Sr2Pd3Au3Ga2 in No. 12 by hybrid DFT (HSE06) (remark: doubtful: it includes the strain energy of another functional's geometry) => energy of mixing from SrAu3Ga and SrPd3Ga in the P4/nmm structure -8.351 meV/atom